β-Ga2O3 [C2/m, monoclinic], fluorine-magnesium pair (F_O–Mg_Ga), charge +1, spin 1/2, on the O site with 3 Ga at a mean 1.91 Å and the Ga site with 6 O at a mean 2.00 Å, about C1 symmetry, nucleus: Ga with 6 O at 1.93 to 2.11 Å, 2.11 Å from the atom with the most spin by DD-PBE0 on HSE06 geometries => CQ(⁶⁹Ga) 20.6 MHz, Voronoi spin population of the atom -0.006 electrons
alpha-GaN, lithium-hydrogen pair (Li_Ga–H_i), charge 0, spin 1/2, about Cs symmetry, nucleus: Ga with 4 N at 1.94 to 1.95 Å, 4.76 Å from the atom with the most spin, mean of 2 alike by DD-PBE0 on HSE06 geometries => CQ(⁶⁹Ga) -3.44 MHz, Voronoi spin population of the atom 0.003 electrons